Simulation summary

Task: estimate the r2SCAN meta-GGA result for LaPdGaGe2 (I-4m2).
Answer: states at the Fermi level 0.22 per eV per atom

Task: estimate the r2SCAN meta-GGA result for tetragonal Rh₉V₂W (P4/mmm).
Answer: states at the Fermi level 0.53 per eV per atom

Task: estimate the r²SCAN+U result for tetragonal NiO₆PoPt (P4₂nm).
Answer: states at the Fermi level 0.13 per eV per atom

Task: estimate the r2SCAN meta-GGA result for hexagonal AuZn₃ (P6₃/mmc).
Answer: states at the Fermi level 0.21 per eV per atom